formula  case  method  remark  result
amorphous Al₂O₃ with 7.2 OH per 100 Å² of surface  reaction O-H* + AlMe3 → O-AlMe2* + CH4 (AlMe3 = trimethylaluminium) at a full inhibitor layer of (dimethylamino)trimethylsilane (bound by SiMe3(NMe2) + H* → SiC3H9* + C2H7N; 2.7 per nm²), less one molecule per cell,, 1.11 nm² cell  r2SCAN+rVV10  one patch of a glass that a learned potential made; the slab has a lower form  Bader charge of the reacting O atom at the transition state -1.57 e; Bader charge of the reacting H atom at the transition state 0.48 e; Bader charge of the reacting Al atom at the transition state 2.44 e; Bader charge of the reacting C atom at the transition state -0.69 e
amorphous SiO₂ with 4.1 OH per 100 Å² of surface  reaction O-[C3H9Si]* + MoO2Cl2 → O-MoO2Cl* + [C3H9Si]Cl at a full inhibitor layer of (diethylamino)trimethylsilane (bound by SiMe3(NEt2) + H* → SiC3H9* + C4H11N; 2.8 per nm²), less one molecule per cell,, 1.45 nm² cell  r2SCAN+rVV10  one patch of a glass that a learned potential made; the slab has a lower form  Bader charge of the reacting O atom at the transition state -1.52 e; Bader charge of the reacting Si atom at the transition state 2.87 e; Bader charge of the reacting Mo atom at the transition state 2.60 e; Bader charge of the reacting Cl atom at the transition state -0.63 e
amorphous HfO2 with 6.7 OH per nm²  reaction O-[C3H7Cl2Si]* + HfCp(NMe2)3 → O-Hf(C5H5)(NMe2)2* + [C3H7Cl2Si]NMe2* (HfCp(NMe2)3 = (cyclopentadienyl)tris(dimethylamido)hafnium) at a full inhibitor layer of trichloro(propyl)silane (bound by Si(nPr)Cl3 + H* → SiC3H7Cl2* + HCl; 2.5 per nm²), less one molecule per cell,, 1.19 nm² cell  r2SCAN+rVV10  one patch of a glass that a learned potential made  Bader charge of the reacting O atom at the transition state -1.32 e; Bader charge of the reacting Si atom at the transition state 3.00 e; Bader charge of the reacting Hf atom at the transition state 2.45 e; Bader charge of the reacting N atom at the transition state -1.46 e
amorphous InGaZnO4 with 6.9 OH per nm²  reaction O-H* + O-MoO2Cl* → (O)2MoO2* + HCl (later ligand exchange; following O-H* + MoO2Cl2 → O-MoO2Cl* + HCl; the grafted Mo is bonded to one O and one OH of the surface), 1.16 nm² cell  r2SCAN+rVV10  one patch of a glass that a learned potential made  Bader charge of the reacting O atom at the transition state -1.25 e; Bader charge of the reacting H atom at the transition state 0.60 e; Bader charge of the reacting Mo atom at the transition state 2.67 e; Bader charge of the reacting Cl atom at the transition state -0.70 e
Cu₂O(100) surface bearing 5.6 bridging OH groups per nm², representing the native oxide of copper  reaction C4H12NOSi* + H2 → C4H13NOSi + H* at a full inhibitor layer of bis(dimethylamino)dimethylsilane (bound by SiMe2(NMe2)2 + H* → SiC4H12N* + C2H7N; 1.4 per nm²), 1.43 nm² cell  r2SCAN+rVV10  -  Bader charge of the reacting O atom at the transition state -1.46 e
hydroxylated monoclinic ZrO2(-111), with 4.5 bridging OH per nm²  reaction O-H* + Ru(PhEt)(Et-chd) → O-Ru(Et-chd)(PhEt·H)* (Ru(PhEt)(Et-chd) = (1-ethyl-1,4-cyclohexadiene)(ethylbenzene)ruthenium), 1.33 nm² cell  r2SCAN+rVV10  -  Bader charge of the reacting O atom at the transition state -1.25 e; Bader charge of the reacting H atom at the transition state 0.36 e; Bader charge of the reacting Ru atom at the transition state 0.85 e; Bader charge of the reacting C atom at the transition state -0.24 e